Within r2SCAN meta-GGA, Li3CmS3 (R-3, rhombohedral) is found to have an energy of formation of -1.77 eV/atom.

The 99Ru Mössbauer spectrum of ScRu2Si (Cmcm) was studied in r2SCAN meta-GGA, where its isomer shift against Ru metal (Ru) equals -0.27 mm/s, its quadrupole coupling (Ru) equals -0.35 mm/s, its field gradient Vzz (Ru) equals -4.47 ×10²¹ V/m² and its field gradient's asymmetry (Ru) equals 0.71.

NaCa2NpO6 (R3, rhombohedral) was studied in r2SCAN meta-GGA, where its electrons per atom (filled shells, Np 6d) equals 1.8, its band centre from the valence band top (filled shells, Np 6d) equals -3.01 eV, its electrons per atom (filled shells, Np 5f) equals 3.5, its band centre from the valence band top (filled shells, Np 5f) equals -1.76 eV, its electrons per atom (filled shells, O 2p) equals 4.8 and its band centre from the valence band top (filled shells, O 2p) equals -1.68 eV.

Within r2SCAN meta-GGA, CaYAgAl (F-43m) is found to have an electrons per atom (filled shells, Y 4d) of 2.2, a band centre from the Fermi level (filled shells, Y 4d) of -1.69 eV, an electrons per atom (filled shells, Ag 4d) of 9.8, a band centre from the Fermi level (filled shells, Ag 4d) of -4.89 eV, an electrons per atom (filled shells, Al 3p) of 2.9 and a band centre from the Fermi level (filled shells, Al 3p) of -1.37 eV.

Cs2PuBr6 (Fm-3m, cubic) was studied in r2SCAN+U, where its volume equals 38.8 Å³/atom.

LiCd2IO6 (R-3, rhombohedral) was studied in r2SCAN meta-GGA, where its energy above hull equals 0.0 meV/atom, its cohesive energy equals 3.29 eV/atom, its density equals 6.49 g/cm³ and its formation energy with spin-orbit coupling equals -1.077 eV/atom.

Within r2SCAN meta-GGA, BaIr2Zn (R-3m, rhombohedral) is found to have an electrons per atom (filled shells, Ba 5p) of 6.0, a band centre from the Fermi level (filled shells, Ba 5p) of -13.77 eV, an electrons per atom (filled shells, Ir 5d) of 8.3, a band centre from the Fermi level (filled shells, Ir 5d) of -2.74 eV, an electrons per atom (filled shells, Zn 3d) of 9.9 and a band centre from the Fermi level (filled shells, Zn 3d) of -7.39 eV.

NaPb2CeS4 (P2/m) was studied in r2SCAN+rVV10, where its electrons per atom (filled shells, Pb 6s) equals 2.0, its band centre from the valence band top (filled shells, Pb 6s) equals -7.74 eV, its electrons per atom (filled shells, Pb 6p) equals 1.5, its electrons per atom (filled shells, Ce 5d) equals 1.7, its electrons per atom (filled shells, Ce 4f) equals 1.2 and its band centre from the valence band top (filled shells, Ce 4f) equals -0.28 eV.

Li2Mn3I8 (R-3m) was studied in r2SCAN+U+rVV10, where its hole mass (in the ab plane) equals 1.3 m_e.

Y2SiO5 (P2_1/c, monoclinic) was studied in r2SCAN meta-GGA, where its elastic constant (C44) equals 66.3 GPa, its elastic constant (C55) equals 58.0 GPa, its elastic constant (C66) equals 73.4 GPa, its elastic constant (C15) equals -10.4 GPa, its elastic constant (C25) equals 8.5 GPa and its elastic constant (C35) equals -14.3 GPa.

Within r2SCAN meta-GGA, Sc5CS4 (I4/m, tetragonal) is found to have a field gradient Vzz (C) of 1.61 ×10²¹ V/m², a field gradient's asymmetry (C) of 0.00, a field gradient Vzz (S) of 1.24 ×10²¹ V/m², a field gradient's asymmetry (S) of 0.35, a quadrupole coupling size (S) of 2.08 MHz and a highest NQR line (S) of 1.06 MHz.

Na2CrSbTe4 (P2/m, monoclinic) was studied in r2SCAN+rVV10, where its electrons per atom (filled shells, Cr 3d) equals 4.8, its band centre from the valence band top (filled shells, Cr 3d) equals -2.39 eV, its electrons per atom (filled shells, Sb 5s) equals 1.9, its band centre from the valence band top (filled shells, Sb 5s) equals -8.65 eV, its electrons per atom (filled shells, Sb 5p) equals 2.6 and its electrons per atom (filled shells, Te 5s) equals 1.8.

Within r2SCAN meta-GGA, Pt2AlCrO8 (Immm, orthorhombic) is found to have an interband ε2 (0.5 eV) of 17, an interband ε2 (0.75 eV) of 9.6, an interband ε2 (1 eV) of 5.7, an interband ε2 (1.25 eV) of 2.4, an interband ε2 (1.5 eV) of 2.4 and an interband ε2 (2 eV) of 2.7.

Y2NbCo2 (Immm) was studied in r2SCAN meta-GGA, where its nearest neighbours (Co–Co) equals 2.36 Å, its nearest neighbours (Nb–Co) equals 2.48 Å and its nearest neighbours (Y–Co) equals 2.95 Å.

Ba2CrZrO6 (I4/mmm, tetragonal) was studied in r2SCAN+U, where its mean spins with what they induce (Cr) equals 2 μB.

CsUVBr6 (P312, trigonal) was studied in r2SCAN+U+rVV10, where its mean electron mass equals 12.00 m_e.